First-principles data

| formula | case | theory | remark | In 3d5/2 relative binding energy (substrate line set to zero) [eV] |
|---|---|---|---|---|
| bare amorphous InGaZnO4 | surface In atom (bonded to 4 O, and to O of the adsorbate; 1.2 Å below the adsorbate-free surface's top heavy atom) beside intact adsorbed RuO4, coverage 0.86 per nm² | HSE06 ΔSCF on r2SCAN+rVV10 geometries | its lab check passed, but had no case like this; one small patch, and a learned potential made the glass | 0.22 |